Computed values

| crystal | symmetry | case | theory | remark | result |
|---|---|---|---|---|---|
| iridium (Ir) | Fm3̄m, #225 | (111)[112̄] shear at a constant hydrostatic pressure of 4 GPa, other stress components relaxed, stress and strain relative to the hydrostatic state | r²SCAN | past the first instability in r2SCAN | Ir–Ir distance for the most elongated Ir–Ir neighbor pair under 12.2% shear strain 2.885 Å; Ir–Ir distance for the most elongated Ir–Ir neighbor pair under 14% shear strain 2.916 Å; Ir–Ir distance for the most elongated Ir–Ir neighbor pair under 15.1% shear strain 2.937 Å; Ir–Ir distance for the most elongated Ir–Ir neighbor pair under 17.5% shear strain 2.982 Å |
| titanium (Ti) | P6₃/mmc, #194 | Si in solid solution | optB86b-vdW on r2SCAN geometries | the same calculation in r2SCAN missed its lab check | equilibrium interstitial diffusion activation energy Q, measured from its lowest-energy site 2.54 eV |
| Al₃YN₄ | Cm, #8 | Mg_Y, ordered compound, μi set to the pure elements | rev-vdW-DF2 with HSE06 band edges | not checked against measurements | defect formation enthalpy with the Fermi energy at midgap 0.80 eV; lowest-formation-energy charge state at midgap -1 e |
| gas-phase dissociative electron attachment e⁻ + TiCpF3 → TiF3 + Cp⁻ | - | - | B2GP-PLYP-D3(BJ)//ωB97X-D3(BJ) | not checked against measurements | Eth (thermochemical, 0 K) 1.44 eV |
| the aqueous cleavage of the Si-N bond of Si(NH2)2-NH in the ring Si(NH2)2NH(SiH2NH)2 (a cluster model of silicon nitride) by water (helped by H3PO4) | - | 3 further explicit waters, etchant at 1 mol/L, associative path | PBE0-D3(BJ)/SMD//B3LYP-D4 | this method missed its lab check; another path, with a much lower barrier, may be taken instead; ωB97M-V's Si-N barriers are far below those from measured etch rates | largest free energy barrier at 25 °C measured from the reactants or any preceding minimum 44.9 kJ mol⁻¹; log10 of the per-bond transition state theory rate in s⁻¹ at 25 °C in 1 M etchant 4.9 |
| substitutional Ga on an In site near the amorphous HfO₂/amorphous In₂O₃ interface | - | d_int = 3.1 Å (in a-In₂O₃, from interface #1) | TASK | one site in one model; a metastable level in HSE06; the glass itself may hold the carrier; the same calculation in HSE06 missed its lab check | ε(+2/+1) − E_VBM, a-In₂O₃ 1.08 eV; ε(+1/0) − E_VBM, a-In₂O₃ 0.65 eV |
| AlH₃ on the mixed aluminum/cobalt-terminated CoAl (110) surface | - | - | optB88-vdW//rev-vdW-DF2 | the same calculation in rev-vdW-DF2 missed its lab check on binding energies | harmonic Gibbs free energy of adsorption at 10 Pa and 200 °C -2.27 eV; harmonic Gibbs free energy of adsorption at 10 Pa and 300 °C -2.04 eV; harmonic Gibbs free energy of adsorption at 10 Pa and 400 °C -1.81 eV |
| polar orthorhombic (Pca21) Hf₀.₅Zr₀.₅O₂ with In on 12.5% of the cation sites and compensating vacancies on 3.12% of the O sites | - | at zero stress, single quasirandom Hf₁₄Zr₁₄In₄O₆₂ supercell without domain walls, tensor axes: 1 long axis, 3 along P (P = 0 in fluorite) | HSE | not checked against measurements | piezoelectric modulus d31 -3.8 pm/V; piezoelectric modulus d32 -2.4 pm/V; piezoelectric modulus d15 -2.0 pm/V; piezoelectric modulus d24 6.9 pm/V |
| amorphous phase of In-Ga-Zn-O with 3:1:2 cation stoichiometry | - | Ga atom (bonded to 4 O; 2.33 Å from the defect) at interstitial H (charge -1; as a hydroxyl; nearest metals Ga at 2.3 Å, In at 2.7 Å, In at 2.7 Å, Zn at 3.1 Å and In at 3.2 Å) | r²SCAN | not checked against measurements; a learned potential made the glass; metals trap two of the electrons, and in HSE06 such forms are almost never as stable as charge +1; includes a lasting rearrangement of the glass; without the cell's charged background, about 0.2 eV higher per unit of positive charge; with the core hole its sign may differ | initial-state Ga 1s core-level binding energy shift relative to the Ga average in the defect-free film -0.19 eV; Ga 1s binding energy shift without final-state effects, relative to the same atom in the absence of the defect 0.05 eV |
| Ti:HfO₂ in the non-polar Pbcn phase, 6.25% Ti on cation sites | - | stress-free, Hf₃₀Ti₂O₆₄ SQS supercell, one configuration | GGA-PBEsol | not checked against measurements | shortest lattice parameter of the pseudocubic cell 4.885 Å; pseudocubic lattice parameter bpc, with apc ≤ bpc ≤ cpc 5.177 Å; longest pseudocubic axis 5.699 Å |
| an isolated pair of neutral Si and Zn atoms | - | lowest electronic state found, spin-unrestricted | scalar-relativistic r2SCAN | - | Nα − Nβ at R = 0.8 Å 2; Nα − Nβ at R = 0.9 Å 2; Nα − Nβ at R = 1 Å 2; Nα − Nβ at R = 1.1 Å 2; Nα − Nβ at R = 1.2 Å 2; Nα − Nβ at R = 1.3 Å 2 |
| gas-phase reaction Co(EtCp)2 + H2O → Co(EtCp)(OH) + EtCpH | - | - | transition-state theory on PBE0-D3(BJ) | not checked against measurements; a ground state's spin is unsure; the products need a change of spin; the barrier from the reactants' complex may be much higher | decadic logarithm of the rate per molecule (s⁻¹) at T = 200 °C with 100 Pa of the co-reactant -9.0; decadic logarithm of the rate per molecule (s⁻¹) at T = 300 °C with 100 Pa of the co-reactant -7.0; decadic logarithm of the rate per molecule (s⁻¹) at T = 400 °C with 100 Pa of the co-reactant -5.6 |